First-principles data

pair of bare Ru(0001) and, as its reference, amorphous InGaZnO4 with 6.9 OH/nm², initial uptake of tricarbonyl(trimethylenemethane)ruthenium with no inhibitor, p_precursor = 10 Pa / transition-state theory on r²SCAN+rVV10 (no better than guessing on published processes) (remark: this method missed its lab check on sticking probabilities; first steps on ideal surfaces, not a film's selectivity; one patch of a glass that a learned potential made; the limits are for a further step that takes 1 s or no time; the slab has a lower form; this approach missed its lab check on selectivity; uptake on InGaZnO4 may be too low; uptake on Ru(0001) may be too high) / lower estimate of log10 of the relative uptake rate, Ru(0001) vs. InGaZnO4, at T = 250 °C 8.3 / lower estimate of log10 of the relative uptake rate, Ru(0001) vs. InGaZnO4, at T = 350 °C 7.7 / upper limit of the common logarithm of the uptake rate on Ru(0001) divided by that on InGaZnO4, 250 °C 11.3 / upper limit of the common logarithm of the uptake rate on Ru(0001) divided by that on InGaZnO4, 350 °C 10.6